Rb2HgSnTe4 (I-42m), (110) surface by r2SCAN+rVV10 -> surface energy 0.30 J/m²
AgGeInS4 (#82), (100) surface by r2SCAN+rVV10 -> surface energy 0.56 J/m²
GaSi2Y6 (#189) by r2SCAN -> calculated band gap 0.00 eV
MgMo2O5 (#63) by r2SCAN+U -> bulk modulus 167 GPa
K2Al2Sb2O7 (P-3m1) by r2SCAN -> lattice thermal conductivity in its best direction at 300 K by the Boltzmann equation in r2SCAN 2.50 W/(m K)
Na2O7Si2Zn2 (#40) by r2SCAN -> bulk modulus 71 GPa
AlNd3O6 (#36) by HSE06+D3 (remark: 4f moments left out) -> net magnetic moment 0.00 μB per atom
BiInSn (#109) by r2SCAN+rVV10 -> resistivity times mean free path 102.4 10⁻¹⁶ Ω m², resistivity times mean free path, along the best axis 99.5 10⁻¹⁶ Ω m², resistivity times mean free path, along the worst axis 108.8 10⁻¹⁶ Ω m², spin polarisation of the current, negative for the minority spin 0.00 %
Li2S4SiSn (#121) by an optimally tuned hybrid (PBE-based, with a spin-orbit correction) -> calculated excess of the least direct gap over the band gap, by the optimally tuned hybrid 0.03 eV
PdAuO2 (C2/m), wavelength: 633, thickness: 10 by r2SCAN -> reflectance at 633 nm 34 %, plasmonic quality −ε1/ε2 at 633 nm 0.00, lightness L* 63, redness a* 2, yellowness b* -1, chroma C* 3
NSiV3 (#63) by r2SCAN -> calculated band gap 0.00 eV
RbPaO3 (Pm-3m) by HSE06 -> calculated least direct gap 5.23 eV
Ag3P2Rb3 (#166) by AMSET without the carriers' screening of phonons (r2SCAN's bands fitted to HSE06's, with spin-orbit coupling) -> mobility of holes at 600 K by AMSET 2 cm²/(V s), peak power factor with holes at 600 K by AMSET 6.8 μW/(cm K²), Seebeck coefficient with 10¹⁹ holes per cm³ at 600 K by AMSET 547 μV/K, peak figure of merit with holes at 600 K for an assumed lattice 0.36, mobility of holes at 600 K by AMSET along the second-best axis 2 cm²/(V s), rate at which polar phonons scatter holes in the pure crystal at 600 K 450.3 per ps
Al2O15Ti7 (#12) by r2SCAN -> shear modulus 95 GPa, Young's modulus 249 GPa
chalcopyrite As2BeSi (#122) by HSEsol -> calculated band gap 1.55 eV
HgLi2Se4Sn (#121) by G0W0 from r2SCAN, with spin-orbit coupling where it matters, at 300 K -> density-of-states mass of the holes by G0W0 0.90 mₑ